Task: estimate the r2SCAN+rVV10 result for Hf0.25Zr0.75O2 in the tetragonal P42/nmc phase with 6.25% titanium substitution on the cation sublattice (cell and ions relaxed to zero stress, single Zr23Hf7Ti2O64 SQS cell) (remark: this method missed its lab check; the cell is held, and may deform if free).
Answer: mean static dielectric constant at fixed strain 55.9, smallest principal component of the clamped static dielectric tensor 18.5, intermediate principal clamped static permittivity ε^S 70.5 and largest principal static relative permittivity ε^S 78.6

Q: What does HSE06 give for P21/c-phase ZrO2 with 6.25% of the cation sites taken by Al and 3.12% of the anion sites taken by H (cell and ions relaxed to zero stress, single Zr30Al2O62H2 SQS cell)?
A: The mean static dielectric constant at fixed strain is 18.8, the smallest principal component of the clamped static dielectric tensor is 16.0, the intermediate principal clamped static permittivity ε^S is 19.2 and the largest principal static relative permittivity ε^S is 21.1.